Simulation summary

At the DFT-PBE level, RuPtMn2 (F-43m) (on the lattice of FePtMn2) (remark: doubtful) shows a magnetic moment of 1.1 Bohr magnetons per atom. At the DFT-PBE level, VCoC2 (Pnma) shows an E_f of 0.2 eV/atom.